First-principles data

When a neutral vacant phosphorus site in Y₂PF₃ (Cmmm) (cell size N_atoms = 24) is calculated with r2SCAN, the average outward breathing displacement of the defect's nearest neighbours is 0.056 angstrom and the maximum host-atom displacement Δr_max is 0.200 angstrom.
When CoNi₂Si₆(112̄0) surface (P3̄m1) (5.7 Å thick) is calculated with PBE, the electronic density of states near the Fermi level (within about 0.2 eV) is 0.522 states/eV per atom.
When PbSi₇ (R3m) is calculated with PET-OMAD-S (machine-learned potential), the volume is 22.0 Å3/atom.
When Cd₂AsCl (P3m1) is calculated with PBE (remark: without LO-TO splitting), the highest-frequency Γ mode without LO–TO splitting is 199 cm⁻¹.
When Zr substituting for In (site 1 of 3) in In3Ga2N5 (Cm) (1 in 9) is calculated with PET-OMat-S (machine-learned potential), the substitution energy E_sub is -3.18 eV.
We ran PBE on Ag₂Se(100) surface (Cmcm) (9.2 Å thick) and found that its theoretical lowest direct band-gap energy E_dir is 1.406 eV. In experiments on bulk Ag2Se (β, orthorhombic, P212121), the band gap is 0.15 eV (bulk).
We ran PBEsol on Co2NiPtB2 (Fmm2) (remark: doubtful: the average over energy may be far from the value at the Fermi level itself, and can even change the other way) and found that its electronic density of states near the Fermi level (within about 0.4 eV) is 0.874 states/eV per atom and its DOS spin polarization near EF is -28.65 %.
We ran PBEsol on the (11-20) surface of Zn5Se2Te3 (R3m) (4.2 Å film) and found that its γ_surf is 0.27 J/m2.